Computed values

HSE predicts that Si replacing Ge (SiGe) in Ge₄TaZr₅ in P4/m (1 out of 12) (remark: doubtful: it includes the strain energy of another functional's geometry) has a substitutional energy of -0.17 eV.
rVV10 predicts that a sheet of CoTeS in P3m1 (4 layers) has a near-Fermi-level density of states (DOS, window half-width ≈ 0.2 eV) of 0.604 states/eV per atom.